Computed values

In experiments on unstrained FePd3 (Cu3Au type, Pm-3m), the saturation moment per atom is 1.06 μB (300 K). Within LDA, L12 FePd3 (under biaxial strain of +1.5% in the (110) plane) is found to have a total magnetic moment per atom of 1.05 μ_B/atom. TiFe in Cmmm was studied in r2SCAN (remark: doubtful), where its total magnetic moment per atom equals 0.31 μ_B/atom.